DFT results

When Ta5NbN3 (Cm) (under biaxial strain of +1% in the (001) plane) is calculated with r2SCAN, the distance from Ta to its farthest first-shell neighbor is 2.175 Å and the strain perpendicular to the (001) plane is -0.856 %.
We ran PBEsol on Ta3Nb4N7 (C2/m) (at a pressure of 1.5 GPa) and found that its distance from Ta to its farthest first-shell neighbor is 2.177 Å and its ΔV/V is -0.434 %.
We ran r2SCAN+D3(BJ) on TaMoSn2S8 (Pmm2) (under biaxial strain of +1% in the (010) plane) and found that its distance from Ta to its farthest first-shell neighbor is 2.481 Å and its strain perpendicular to the (010) plane is -0.451 %.
We ran PBEsol on TaVMoO8 (Cm) (under biaxial strain of -2.25% in the (010) plane) and found that its distance from Ta to its farthest first-shell neighbor is 2.043 Å and its strain perpendicular to the (010) plane is 1.235 %.